* melt-quenched amorphous As₀.₃₆S₀.₃₃Se₀.₃₁: r²SCAN+rVV10 (remark: a learned potential made the glass) harmonic heat capacity at 500 K 0.391 kJ/(kg K), harmonic heat capacity at 600 K 0.394 kJ/(kg K)
* amorphous Sb50As17Se24S9: r²SCAN+rVV10 (remark: a learned potential made the glass; this method failed its lab check; its conductivities tend to be low) AF thermal conductivity at 100 K 0.155 W/(m K), AF thermal conductivity at 150 K 0.163 W/(m K), AF thermal conductivity at 200 K 0.167 W/(m K), AF thermal conductivity at 250 K 0.168 W/(m K), AF thermal conductivity at 400 K 0.170 W/(m K), AF thermal conductivity at 500 K 0.170 W/(m K)
* melt-quenched amorphous Sb₀.₃₆Ge₀.₃₄Te₀.₃: r²SCAN+rVV10 (remark: a learned potential made the glass; this method failed its lab check; its conductivities tend to be low) AF thermal conductivity at room temperature 0.167 W/(m K), thermal diffusivity κ/(ρc) at room temperature 0.128 mm²/s
* melt-quenched amorphous hafnium aluminum oxynitride (Hf₀.₈₃Al₀.₁₇O₁.₇₇₅N₀.₀₉₃): r²SCAN+rVV10 (remark: a learned potential made the glass) harmonic heat capacity at 500 K 0.347 kJ/(kg K), harmonic heat capacity at 600 K 0.359 kJ/(kg K)
* a-W₀.₅₈Co₀.₂₇Ta₀.₁₅: r2SCAN meta-GGA (remark: a learned potential made the glass; this method failed its lab check) phonon contribution to the thermal conductivity at room temperature 0.55 W/(m K)
* melt-quenched amorphous silicon-boron (91 at.% Si and 9 at.% B, 2.336 g/cc): r²SCAN+rVV10 (remark: a learned potential made the glass; this method failed its lab check; its conductivities tend to be low) AF thermal conductivity at 100 K 0.475 W/(m K), AF thermal conductivity at 150 K 0.629 W/(m K), AF thermal conductivity at 200 K 0.716 W/(m K), AF thermal conductivity at 250 K 0.767 W/(m K), AF thermal conductivity at 400 K 0.833 W/(m K), AF thermal conductivity at 500 K 0.850 W/(m K)
* melt-quenched amorphous Te₀.₃₁Ge₀.₂₉Ga₀.₂₆Si₀.₁₄: r2SCAN meta-GGA (remark: a learned potential made the glass) DC dielectric constant 19.583
* melt-quenched amorphous silicon aluminum yttrium oxynitride (Si₀.₆Al₀.₃₄Y₀.₀₆O₁.₀₃₅N₀.₅₁): a learned potential mass density (ρ) 2.927 g/cm^3, number density 81.491 atoms/nm³, average cation CN 4.247
* amorphous Hf85Y15 oxide: r²SCAN+rVV10 (remark: a learned potential made the glass) ⟨Z*⟩ of Hf 4.96 e, ⟨Z*⟩ of O -2.50 e, ⟨Z*⟩ of Y 3.98 e
* melt-quenched amorphous tantalum-oxygen (28.6 at.% Ta and 71.4 at.% O), Ti at an interstitial site, mean of the individual site values: r2SCAN meta-GGA (remark: the same calculation in HSE06 failed its lab check; a learned potential made the glass) charge-state transition level (4+/3+) referenced to the VBM 2.46 eV, charge-state transition level (3+/2+) referenced to the VBM 3.00 eV, charge-state transition level (2+/+) referenced to the VBM 3.25 eV, charge-state transition level (+/0) referenced to the VBM 3.66 eV, charge-state transition level (3+/+) referenced to the VBM 3.13 eV
* melt-quenched amorphous Ga₀.₉₄Zn₀.₀₆Ox: r²SCAN with HSE06's shift (remark: a learned potential made the glass) refractive index at 633 nm 1.895
* melt-quenched amorphous Zr₀.₆₈Hf₀.₁₆Y₀.₁₆Ox: r²SCAN+rVV10 (remark: a learned potential made the glass; this method failed its lab check; its conductivities tend to be low) AF thermal conductivity at 600 K 1.15 W/(m K)